Calculated properties

At the r²SCAN+rVV10 level, Bi1 Cl1 O2 Sr1 (Cmcm, no. 63) shows a crystal density of 6.19 g cm⁻³, a formation energy with respect to competing phases of -56 meV/atom and a cohesion energy of 4.60 eV per atom.
According to r2SCAN meta-GGA, MnCuGe (F-43m) has a crystal density of 6.50 g cm⁻³, a cohesion energy of 3.66 eV per atom and a Fermi-level density of states of 0.198 per eV per atom.
At the r²SCAN+U level, F4 Li2 V1 (Cmmm, no. 65) shows a crystal density of 3.14 g cm⁻³ and a formation energy with respect to competing phases of 100 meV/atom.
According to r2SCAN meta-GGA, Cs2 F6 Hg1 Yb1 (Fm-3m, no. 225) has a crystal density of 6.10 g cm⁻³, a formation energy with respect to competing phases of 119 meV/atom and a cohesion energy of 3.92 eV per atom.
According to r²SCAN+rVV10, delafossite AuAlO<sub>2</sub> (R-3m, no. 166) has a crystal density of 9.64 g cm⁻³, a formation energy with respect to competing phases of 19 meV/atom and a cohesion energy of 5.44 eV per atom.
According to r2SCAN meta-GGA, Ca2 In1 Rh2 (C2/c, no. 15) has a crystal density of 5.99 g cm⁻³, a cohesion energy of 4.05 eV per atom and a Fermi-level density of states of 0.43 per eV per atom.
At the r²SCAN+U+rVV10 level, Cl6 Fe2 Rb1 (Fm-3m, no. 225) shows a crystal density of 2.98 g cm⁻³ and a formation energy with respect to competing phases of 98 meV/atom.
At the r2SCAN meta-GGA level, H13 Ti2 V4 (Amm2, no. 38) shows a crystal density of 4.26 g cm⁻³, a cohesion energy of 3.39 eV per atom and a Fermi-level density of states of 0.292 per eV per atom.
According to r2SCAN meta-GGA, NaBaPt2As2 (P-3m1) has a crystal density of 8.17 g cm⁻³, a cohesion energy of 4.15 eV per atom and a Fermi-level density of states of 0.72 per eV per atom.
At the r2SCAN meta-GGA level, Ba1 Cu3 O4 (Cmmm, no. 65) shows a crystal density of 5.45 g cm⁻³, a formation energy with respect to competing phases of 6 meV/atom and a cohesion energy of 4.44 eV per atom.
At the r²SCAN+U level, CrWCl6 (P2/m) shows a crystal density of 2.68 g cm⁻³ and a formation energy with respect to competing phases of 52 meV/atom.
At the r²SCAN+rVV10 level, Hf2 Ni1 Te4 (Cm, no. 8) shows a crystal density of 7.72 g cm⁻³, a formation energy with respect to competing phases of 7 meV/atom, a cohesion energy of 4.90 eV per atom and a Fermi-level density of states of 0.08 per eV per atom.
At the r2SCAN meta-GGA level, ZnFe2TcO6 (R-3) shows a crystal density of 5.89 g cm⁻³, a formation energy with respect to competing phases of 52 meV/atom and a cohesion energy of 5.03 eV per atom.
At the r²SCAN+U level, Cr4 O9 Sr5 (Amm2, no. 38) shows a crystal density of 5.03 g cm⁻³.
According to r2SCAN meta-GGA, B1 Cr2 Li1 O8 (P-4, no. 81) has a crystal density of 2.36 g cm⁻³, a formation energy with respect to competing phases of 27 meV/atom and a cohesion energy of 5.10 eV per atom.
At the r²SCAN+rVV10 level, Cl8 Mn3 Na2 (R-3m, no. 166) shows a crystal density of 2.70 g cm⁻³, a formation energy with respect to competing phases of 0 meV/atom and a cohesion energy of 3.59 eV per atom.